- Bi2InSe4 in R-3m: r2SCAN+rVV10 minimum bismuth–selenium bond distance d_min 2.85 angstrom, minimum indium–selenium bond distance d_min 2.89 angstrom